crystal; space group; system; functional; calculated band-gap energy (incl. SOC) [eV]; calculated E_g (direct) [eV]; calculated E_g bowing factor [eV]
SiS1.778Se0.222; #72; randomly mixed alloy; hybrid DFT (HSE06); 3.61; 3.97; 1.10